First-principles data

Formula, Symmetry, System, Functional, Remark, Result
Co3Ag, "Pmmn, #59", -, PET-OMat-S (machine-learned potential), without LO-TO splitting, highest phonon wavenumber at q = 0 (without LO–TO splitting) 245 cm-1
gold (Au), -, "(111)-oriented film, approximately 7 Å thick, with Ni on the outermost Au sites", r²SCAN, -, electronic density of states near the Fermi level (within about 0.2 eV) 1.597 states/eV per atom; near-E_F spin polarization -78.81 %; largest atomic spin magnetic moment 0.930 Bohr magnetons
GeBi2Se2Te2, "R3m, #160", "ultrathin sheet, 1-layer slab", r2SCAN+rVV10, doubtful, electron affinity χ 5.48 eV
Li2F, "P-3m1, #164", "(11-20) face, 5.8 Å thin film", RPBE, -, electronic density of states near the Fermi level (within about 0.2 eV) 0.153 states/eV per atom
Cu2InGaW4O16, C2, -, GGA-PBEsol, -, hole conductivity effective mass (directional harmonic mean) 1.722 m_0; enthalpy of mixing ΔH_mix from the C2/c end members CuInW2O8 and CuGaW2O8 6.965 meV per atom
Ag3In2Sn, "P4/mmm, #123", "substitutional Li on the Ag site (next to 4 Ag and 8 In), Li doping level: 16.7%", AM05, -, electronic density of states near the Fermi level (within about 0.4 eV) 0.326 states/eV per atom
Hf4ZrC2N3, "Imm2, #44", "(0 1 0) face, 4.6 Å thin film", GGA-PBE, -, avg. NN distance r_NN 2.208 Å; slab thickness between the outermost nuclei 2.489 Å; closest atom–atom distance 2.155 Å
InGa3Te2Se2, P3m1, "Sn substituting for In, 25% Sn", PBE0, doubtful, net μ_spin per cell 0.000 Bohr magnetons; largest atomic spin magnetic moment 0.000 Bohr magnetons